Calculated properties

Calculations on CaSnF₆ [Fm3̄m] with WC yield a calculated widest gap near the Fermi level of 5.704 eV and a calculated gap between filled and empty levels of 5.704 eV.
With rev-vdW-DF2, we obtain for substitutional Br on the Te site (site 2 of 6) in Hg₇SeTe₆ [Cm] (1 out of 18) a calculated gap between filled and empty levels of 0.000 eV.
Calculations on the AuCuIn₄(101) surface [P4/mmm] (t_film = 14.8 Å) with r2SCAN+D4 yield a surface energy of 0.9 J/m2.
With PET-OMat-S (machine-learned potential), we obtain for MnPd10 [C2/m] a volume of 15 Å³/atom.